Simulation summary

| compound | system | theory | remark | result |
|---|---|---|---|---|
| AlCl3/Si(111):OH, with each top-layer Si bonded to a single OH | associative (non-dissociative) adsorption at 0.87 nm⁻² | ωB97M-V//r2SCAN+rVV10 | not checked against measurements; an idealized termination; counts from the monomer, though the vapour can be largely dimers | adsorbate binding energy E<sub>b</sub> (more negative = stronger binding) -1.87 eV |
| tricarbonyl(2,3-dimethylbutadiene)ruthenium adsorbed on hydroxylated monoclinic HfO2(-111), with 2.3 terminal OH and 2.3 bridging OH per nm² | undissociated, 0.76 molecules/nm² | rev-vdW-DF2//r2SCAN+rVV10 | not checked against measurements | adsorbate binding energy E<sub>b</sub> (more negative = stronger binding) -0.81 eV |
| Si(nPr)Cl3 adsorbed on dried amorphous SiO2, with strained, exposed Si and 1.4 free OH per nm² | undissociated, 0.69 molecules/nm² | rev-vdW-DF2//r2SCAN+rVV10 | the same calculation in r2SCAN+rVV10 missed its lab check; one small patch, and a learned potential made the glass; the surface is metastable, as it has a lower form; at best metastable, as a reacted form is lower in r2SCAN+rVV10 | adsorbate binding energy E<sub>b</sub> (more negative = stronger binding) -0.70 eV |
| CH<sub>3</sub>NH<sub>2</sub> on Rh(111) | - | optB88-vdW//rev-vdW-DF2 | the same calculation in rev-vdW-DF2 missed its lab check | adsorption energy ΔE<sub>ads</sub> (exothermic negative) -1.36 eV; energy of formation from CH<sub>4</sub>(g), NH<sub>3</sub>(g) and H<sub>2</sub>(g) -0.33 eV |
| CH<sub>3</sub> adsorbed on O-precovered (16.7 nm⁻²) Al-terminated RuAl(100) | 1.07 nm² surface supercell | optB88-vdW//rev-vdW-DF2 | the same calculation in rev-vdW-DF2 missed its lab check on clean surfaces; the surface itself rearranges; the layer rearranges into a lower form than its reference; an adsorbed state may be short-lived; the layer has a lower arrangement that the search missed | adsorption energy ΔE<sub>ads</sub> (exothermic negative) -0.59 eV; ΔE<sub>ads</sub> relative to the clean surface (positive = weaker adsorption) 1.80 eV |
| SiH<sub>3</sub>(NiPr<sub>2</sub>) adsorbed on 4H-SiC(0001) with monolayer H termination of the top Si atoms | undissociated, 1.02 molecules/nm² | ωB97M-V//r2SCAN+rVV10 | not checked against measurements | adsorbate binding energy E<sub>b</sub> (more negative = stronger binding) -0.54 eV |
| Ta(OEt)5 adsorbed on hydroxylated α-Al2O3(0001), with 15.3 bridging OH per nm² | undissociated, 0.73 molecules/nm² | rev-vdW-DF2//r2SCAN+rVV10 | not checked against measurements; counts from the monomer, though the vapour can be largely dimers | adsorbate binding energy E<sub>b</sub> (more negative = stronger binding) -1.79 eV |
| MoOCl4 adsorbed on bare C54-TiSi2(001) | coverage 0.64 per nm², intact | r2SCAN+rVV10 | not checked against measurements; partly dissociated, with a bond stretched by over 18%; the thin slab distorts; the surface is metastable, as it has a lower form; at best metastable, as a reacted form is lower in r2SCAN+rVV10 | adsorbate binding energy E<sub>b</sub> (more negative = stronger binding) -6.88 eV |
| O<sub>3</sub> adsorbed at the hydroxylated (111) facet of bixbyite-structured Y<sub>2</sub>O<sub>3</sub> bearing 3.1 bridging OH groups per nm² | undissociated, 0.52 molecules/nm² | r2SCAN+rVV10 in VASP | not checked against measurements; the gap nearly closes, so it's sensitive to the cell and method | adsorbate binding energy E<sub>b</sub> (more negative = stronger binding) -1.53 eV |
| MgCp2 adsorbed on bare β-Ga2O3(010) | undissociated, 0.73 molecules/nm² | HSE06-D3//r2SCAN+rVV10 | not checked against measurements; partly dissociated, with a bond stretched by over 18%; the surface is metastable, as it has a lower form | adsorbate binding energy E<sub>b</sub> (more negative = stronger binding) -3.37 eV |
| SiBrI<sub>3</sub> on Si-terminated hexagonal MoSi<sub>2</sub>(10-11) | - | RPBE//rev-vdW-DF2 | the same calculation in rev-vdW-DF2 missed its lab check | adsorption energy ΔE<sub>ads</sub> (exothermic negative) 0.32 eV; E<sub>f</sub> (vs. HBr(g), SiH<sub>4</sub>(g), HI(g), H<sub>2</sub>(g)) -2.07 eV |
| SiCl<sub>4</sub> adsorbate on a clean CoSi<sub>2</sub>(111) substrate ending in a Si/Co/Si trilayer | undissociated, 0.91 molecules/nm² | vdW-DF2 | not checked against measurements; at best metastable, as a reacted form is lower in r2SCAN+rVV10 | adsorbate binding energy E<sub>b</sub> (more negative = stronger binding) -0.38 eV |
| thiophene adsorbed on Si0.5Ge0.5(100)-(2×1), with one H on each dimer atom | undissociated, 0.82 molecules/nm² | ωB97M-V//r2SCAN+rVV10 | not checked against measurements; one random arrangement of the alloy | adsorbate binding energy E<sub>b</sub> (more negative = stronger binding) -0.40 eV |
| atomic Zn on Zn-precovered Mo(110) (14.3 Zn/nm²) | 1.12 nm² surface supercell | rev-vdW-DF2 | this method missed its lab check on clean surfaces | adsorption energy ΔE<sub>ads</sub> (exothermic negative) -0.68 eV; ΔE<sub>ads</sub> relative to the clean surface (positive = weaker adsorption) 0.80 eV |
| CH<sub>3</sub>CH(CH<sub>3</sub>)CH<sub>3</sub> on the mixed aluminum/iridium-terminated IrAl (110) surface | - | optB88-vdW//rev-vdW-DF2 | the same calculation in rev-vdW-DF2 missed its lab check | adsorption energy ΔE<sub>ads</sub> (exothermic negative) -0.55 eV; ΔE<sub>form</sub> (ref. CH<sub>4</sub>(g) and H<sub>2</sub>(g)) 1.35 eV |
| SiH2(NHtBu)2 adsorbed on hydroxylated anatase TiO2(001), with 4.7 terminal OH per nm² | undissociated, 0.39 molecules/nm² | r2SCAN+rVV10 | not checked against measurements; the real surface's reconstruction is left out; at best metastable, as a reacted form is lower in r2SCAN+rVV10 | adsorbate binding energy E<sub>b</sub> (more negative = stronger binding) -1.14 eV |
| Ta(NMe2)5 adsorbed on bare amorphous InGaZnO4 | undissociated, 0.86 molecules/nm² | RPBE-D3//r2SCAN+rVV10 | not checked against measurements; partly dissociated, with a bond stretched by over 18%; one small patch, and a learned potential made the glass; at best metastable, as a reacted form is lower in r2SCAN+rVV10; a bond of the surface opens | adsorbate binding energy E<sub>b</sub> (more negative = stronger binding) -3.11 eV |
| WCl<sub>3</sub> on W(110) | - | r2SCAN+rVV10//rev-vdW-DF2 | the same calculation in rev-vdW-DF2 missed its lab check; some starts fell apart, so it may be short-lived | adsorption energy ΔE<sub>ads</sub> (exothermic negative) -5.81 eV; ΔE<sub>f</sub> (vs. W(s), HCl(g), H<sub>2</sub>(g)) -4.09 eV |
| GaMe3 adsorbed on fluorinated rutile SnO2(110), with 4.7 terminal F and 4.7 bridging F per nm² | undissociated, 0.78 molecules/nm² | RPBE-D3//r2SCAN+rVV10 | not checked against measurements; partly dissociated, with a bond stretched by over 18%; the gap nearly closes, so it's sensitive to the cell and method; depends on the slab's thickness; at best metastable, as a reacted form is lower in r2SCAN+rVV10 | adsorbate binding energy E<sub>b</sub> (more negative = stronger binding) -1.08 eV |
| InMe3 adsorbed on hydroxylated hexagonal La2O3(0001), with 10.0 OH per nm² | undissociated, 0.83 molecules/nm² | ωB97M-V//r2SCAN+rVV10 | not checked against measurements; one of several forms of this termination; the surface is metastable, as it has a lower form; a bond of the surface opens | adsorbate binding energy E<sub>b</sub> (more negative = stronger binding) -1.61 eV |
| C<sub>2</sub>H<sub>4</sub> on Ru(0001) | - | rev-vdW-DF2 | this method missed its lab check | adsorption energy ΔE<sub>ads</sub> (exothermic negative) -1.45 eV; ΔE<sub>form</sub> (ref. CH<sub>4</sub>(g) and H<sub>2</sub>(g)) 0.90 eV |
| β-phase Si<sub>3</sub>N<sub>4</sub>(0001) with 6.0 NH<sub>2</sub> and 6.0 NH per square nanometre and SiF<sub>4</sub> adsorbed on it | undissociated, 0.67 molecules/nm² | RPBE-D3//r2SCAN+rVV10 | not checked against measurements | adsorbate binding energy E<sub>b</sub> (more negative = stronger binding) -0.60 eV |
| trimethylindium adsorbed on clean MgO(100) | undissociated, 0.71 molecules/nm² | RPBE-D3//r2SCAN+rVV10 | not checked against measurements | adsorbate binding energy E<sub>b</sub> (more negative = stronger binding) -1.31 eV |
| SiH<sub>4</sub> on a free-standing WSe<sub>2</sub> monolayer | undissociated, 0.66 molecules/nm² | ωB97M-V//r2SCAN+rVV10 | not checked against measurements | adsorbate binding energy E<sub>b</sub> (more negative = stronger binding) -0.23 eV |